Simulation summary

compound; space group; theory; average of the 6 shortest interatomic distances from the Co site [Å]
monoclinic ZrCoGeSi; Pm, #6; DFT-PBEsol; 2.387
monoclinic Ti7CoSi8; Pm, #6; DFT-PBEsol; 2.428